Calculated properties

Formula, Space group, Theory, ΔEf [eV/atom]
Ce-Ru-Cu compound CeRuCu, Pnma, DFT (r2SCAN), -0.23
CrReO4, C2/m, DFT-PBE, -1.74